Computed values

Compound & Space group & Case & Functional & Result \\
\hline
GaBN2 & R3m & at 20 GPa & HSE06@PBE & calculated smallest direct gap 5.199 eV \\
Al2PAs & R3m & +1% biaxial strain in the (0001) plane, other dimensions held & GFN1-xTB (tight binding) & energy relative to the unstrained cell 2.186 meV/atom; mean in-plane stress, positive in tension 1.586 GPa \\